Calculated properties

ordered LaSe₀.₇₅S₀.₂₅ [Pm3̄m, No. 221]; revTPSS; heat of formation: -2.11 eV/atom
VWSi2C4 [P3m1]; DFT-PBEsol; heat of formation: 0.08 eV/atom
ordered Ga₀.₅Al₀.₅Sb [C2/m, No. 12]; optB88-vdW (remark: doubtful: it includes the strain energy of another functional's geometry); heat of formation: -0.09 eV/atom
Hg₄Se₂Te₅Zn₃ [R3m, No. 160]; DFT (LDA) (remark: doubtful: it includes the strain energy of another functional's geometry); heat of formation: -0.24 eV/atom